According to HSE12, ordered LiAl$_{0.25}$Ga$_{0.75}$Se$_2$ (space group I$\bar{4}$m2, tetragonal) (remark: doubtful: it includes the strain energy of another functional's geometry) has a LiGaSe$_2$–LiAlSe$_2$ mixing energy (P$\bar{4}$m2 endmembers as reference) of 0.377 meV atom⁻¹.
According to DFT-r2SCAN, ordered LiAl$_{0.5}$Ga$_{0.5}$Se$_2$ (space group P$\bar{4}$2m, tetragonal) has a LiGaSe$_2$–LiAlSe$_2$ mixing energy (P$\bar{4}$m2 endmembers as reference) of 0.846 meV atom⁻¹.